Simulation summary

Compound & Space group & System & Functional & Remark & Reduction of the lattice thermal conductivity at 300 K [%] & Added thermal resistivity at 300 K [m K/kW] \\
\hline
3C-SiC & F-43m & Er on C's site, charge +3, Er relaxed off the site, like an interstitial beside a vacancy, no free-carrier scattering, 1e20 defects/cm³ & PBEsol (partly with r²SCAN force constants) + T-matrix and Boltzmann transport & the same calculation in r2SCAN missed its lab check on dopants that give free carriers; the defect's scattering is probably a little low; may not be converged in the phonon mesh; from a small supercell, whose images affect the defect strongly & 78 & 7.2 \\